Task: estimate the PET-OMat-S (machine-learned potential) result for LaRu2BiO6 [R32, No. 155].
Answer: volume 12.4 Å³ per atom

Q: What does r²SCAN give for CaLaScO4 [I4mm, No. 107] (remark: doubtful)?
A: The hole mass (harmonic mean over directions) is 1.345 m_e.

Task: estimate the r²SCAN result for Al4AsPSe3 [P-6m2, No. 187] (in the Al4AsPS3 lattice).
Answer: calculated band gap 0.00 eV

Q: What does r²SCAN give for Fe3CoPdNi [Amm2, No. 38]?
A: The magnetic moment is 1.87 μB per atom.

Q: What does GGA-PBEsol give for In7PAs6 [R3, No. 146] (+3% (11-20) biaxial strain, out-of-plane dimension fixed)?
A: The mean distance to the nearest neighbour is 2.647 Å, the shortest distance from In to its first shell of neighbours is 2.596 Å and the longest distance from In to its first shell of neighbours is 2.701 Å.

Q: What does TPSS give for CaBi2Pb [P4/mmm] (+0.5% uniaxial strain along [100])?
A: The density of states within about 0.2 eV of the Fermi level is 0.583 states/eV per atom, the mean Fermi velocity is 6.901 10⁵ m/s, the energy relative to the unstrained cell is 0.010 meV/atom and the uniaxial stress, positive in tension is 0.084 GPa.

Task: estimate the GGA-PBEsol result for ordered Al0.75Ga0.25Sb [P-43m, No. 215] (+1% (001) biaxial strain).
Answer: calculated band gap 0.33 eV

Q: What does GGA-PBE give for FeSb (iron monoantimonide) [P63/mmc, No. 194]?
A: The density is 8.416 g/cm³, the mean distance to the nearest neighbour is 2.570 Å, the lattice constant a is 4.021 Å, the lattice constant c is 5.006 Å and the mean distance from the Fe site to its 8 nearest neighbours is 2.604 Å.
In the lab, it shows a density of 8.05 g/cm³ (hexagonal, X-ray diffraction) and a = 4.06, c = 5.13 Å (NiAs type).

Q: What does GGA-PBE give for MnCoNi2 [Pmmm] (-0.75% uniaxial strain along [010])?
A: The magnetic moment is 1.55 μB per atom.

Task: estimate the GGA-PBE result for Nb3Sn (niobium stannide) [Pm-3m, No. 221].
Answer: density of states within about 0.2 eV of the Fermi level 1.040 states/eV per atom

Q: What does GGA-PBE give for In3PAs2 [I-4m2]?
A: The formation energy is -0.23 eV per atom.

Q: What does GGA-PBEsol give for InGaSeTe [Cm, No. 8]?
A: The density of states within about 0.4 eV of the Fermi level is 0.407 states/eV per atom.

Q: What does PET-OMat-S (machine-learned potential) give for elpasolite (dipotassium sodium aluminum hexafluoride) (+3% (110) biaxial strain)?
A: The energy relative to the unstrained cell is 6.398 meV/atom and the mean in-plane stress, positive in tension is 2.276 GPa.

Task: estimate the GGA-PBE result for NaGeNO [Pca21, No. 29] ([001], [010] shear strain component = +4.5%).
Answer: electron effective mass 0.33 electron masses

Q: What does MACE-MPA-0 (machine-learned potential) give for CsPbSnBr5 [Fmmm, No. 69]?
A: The formation energy is -1.28 eV per atom.

Q: What does GFN1-xTB (tight binding) give for ordered W0.25Mo0.75S2 [Cm, No. 8] (+1% strain applied along the [010] axis) (remark: doubtful: it relaxed to a cell whose proportions differ from the given one's by over 8%)?
A: The volume is 17.5 Å³ per atom.

Task: estimate the PBE+D3(BJ) result for ReSTe [P-6m2, No. 187] (remark: without LO-TO splitting).
Answer: highest zone-center phonon 365 cm⁻¹

Task: estimate the WC result for W4AlS8 [F-43m, No. 216] (remark: doubtful: it includes the strain energy of another functional's geometry).
Answer: formation energy -0.84 eV per atom

Task: estimate the GGA-PBEsol result for Ni3Cu3Sn2 [Pm, No. 6] (-1.5% strain applied along the [001] axis).
Answer: lattice constant a 5.273 Å, lattice constant b 4.264 Å, lattice constant c 5.242 Å, density 9.664 g/cm³, mean distance to the nearest neighbour 2.532 Å and shortest distance from Ni to its first shell of neighbours 2.515 Å

Q: What does r²SCAN give for SnGeSi [Pmm2, No. 25] (-0.75% strain applied along the [001] axis)?
A: The longest distance from Si to its first shell of neighbours is 2.584 Å and the mean transverse strain is 0.221 %.

Q: What does GGA-PBE give for Cr3Au9B5 [Amm2, No. 38]?
A: The formation energy is 0.43 eV per atom.

Q: What does GFN1-xTB (tight binding) give for WNb6 [Fmmm, No. 69] (+1.2% strain applied along the [100] axis)?
A: The energy relative to the unstrained cell is 1.068 meV/atom and the uniaxial stress, positive in tension is 1.248 GPa.

Task: estimate the r²SCAN result for a 2D form of SrZrTe6.
Answer: density of states within about 0.2 eV of the Fermi level 0.349 states/eV per atom

Q: What does r²SCAN give for BaPbZr2O6 [Pmm2]?
A: The lowest optical phonon at the zone centre (negative if imaginary) is 40.52 cm⁻¹, the mean electronic relative permittivity is 4.949 and the long-wavelength refractive index (mean over directions) is 2.224.

Task: estimate the GGA-PBE result for ordered Ta0.5Nb0.5N [P-6, No. 174].
Answer: formation energy -1.40 eV per atom

Q: What does GGA-PBE give for InGaScAs3 [I4mm, No. 107]?
A: The volume is 22.5 Å³ per atom.

Task: estimate the LDA result for ZnSiN2 (zinc silicon nitride) [P-6m2, No. 187].
Answer: density of states within about 0.2 eV of the Fermi level 0.272 states/eV per atom and mean Fermi velocity 5.168 10⁵ m/s

Task: estimate the r²SCAN result for HfZrMo4 [F-43m].
Answer: density of states within about 0.2 eV of the Fermi level 0.497 states/eV per atom

Task: estimate the GGA-PBE result for YSc2AlN4 [P4mm].
Answer: density 4.554 g/cm³, mean distance to the nearest neighbour 2.139 Å, lattice constant a 3.209 Å, lattice constant c 9.272 Å and mean distance from the Al site to its 5 nearest neighbours 2.208 Å

Task: estimate the GGA-PBE result for ordered AlP0.5As0.5 [R3m, No. 160].
Answer: electron effective mass 0.33 electron masses

Q: What does LAK give for PdPt3Ge4 [Pm] (remark: doubtful: it includes the strain energy of another functional's geometry)?
A: The formation energy is -0.41 eV per atom.

Task: estimate the PET-OMAD-S (machine-learned potential) result for Pb3Si5 [Amm2, No. 38].
Answer: volume 26.5 Å³ per atom